Calculated properties

CdTe (F-43m) with Br on 1.56% of the Te sites (2.3×10²⁰ cm⁻³) (periodic array of neutral dopants, at the undoped r2SCAN+rVV10 lattice) was studied in r2SCAN (remark: the same calculation in HSE06 missed its lab check), where its optical effective mass change with SOC relative to the value without SOC (undoped host, rigid bands, equal electron count) equals 1 %. Te-site-doped ZnTe (F-43m) with 2.8×10²⁰ P atoms per cm³ (1.56% of that sublattice) (periodic neutral dopants, pristine r2SCAN+rVV10 cell) was studied in r2SCAN (remark: the same calculation in HSE06 missed its lab check), where its relative SOC shift of the hole optical mass in the pristine crystal under equivalent rigid-band hole doping equals 6 %.